Computed values

[at 0 K, r2SCAN] Ga11O15N (P1): largest clamped Pockels coefficient r = 0.66 pm/V, largest clamped n³r over the permittivity along the field = 0.43 pm/V, clamped n³r in the best direction = 5.2 pm/V
[phonons alone in r2SCAN, at 300 K] SrCu2Si2 (I4/mmm): mean free path of electrons at 300 K in r2SCAN, with any correction for spin-orbit coupling = 12.7 nm, phonon-limited resistivity at 300 K = 10.07 μΩ cm
[r²SCAN] Rb2BaOsO6 (R-3): formation energy = -1.8 eV per atom
[r2SCAN+rVV10] LiSr3SbO6 (R-3c): formation energy = -2.7 eV per atom
[r2SCAN+rVV10] 1T-LiTiSe2 (P-3m1): density = 4.77 g/cm³, energy above competing phases = -17 meV/atom, cohesive energy = 4.41 eV/atom, states at Fermi level = 0.26 per eV per atom
[r2SCAN+rVV10] LiNbO3-type ZnTiO3: bulk modulus = 203 GPa
[r2SCAN, from the elastic constants] Y2GaTe (Cmcm): longitudinal sound speed of a polycrystal = 4.57 km/s, shear sound speed of a polycrystal = 2.69 km/s, Debye temperature from the elastic constants = 294 K
[r2SCAN+rVV10] TlAsO2 (Cc): volume = 18 Å³ per atom
[r2SCAN+rVV10] Mg2Al2Te5 (P-3m1): volume = 30 Å³ per atom
[DD-r2SCANH with spin-orbit coupling] cubic perovskite BaZrO3: excess of the least direct gap over the band gap by DD-r2SCANH = 0.22 eV
[r2SCAN+rVV10] In11S16 (P-4m2), (113) surface: surface energy = 0.5 J/m²
[DD-RSH-CAM] Nd3GaO6 (Cmc2_1) (remark: 4f levels left out): theoretical band gap = 6.6 eV
[AMSET without the carriers' screening of phonons (r2SCAN's bands fitted to HSE06's, with spin-orbit coupling)] AgPN2 (I-42d), temperature: 900, bands: hse06, carriers: holes, doping: 19: Seebeck coefficient with 10¹⁹ holes per cm³ at 900 K by AMSET = 592 μV/K, peak power factor with holes at 900 K by AMSET = 11.0 μW/(cm K²), peak power factor with holes at 900 K by AMSET along the best axis = 13.4 μW/(cm K²), ratio of the best axis's peak power factor with holes at 900 K by AMSET to the worst axis's at that doping = 2.1, peak figure of merit with holes at 900 K for an assumed lattice = 0.76
[r²SCAN] B2 ScRu (Pm-3m): magnetic moment = 0.0 μB per atom
[Meep, on r2SCAN+U with the gap of HSE06] NiV2O6 (P-1): wire-grid extinction ratio at 248 nm = 40.4 dB, wire-grid transmittance at 248 nm = 42 %
[r²SCAN] ZnIn2SnO6 (R3): density = 7.02 g/cm³, energy above competing phases = 40 meV/atom, cohesive energy = 4.40 eV/atom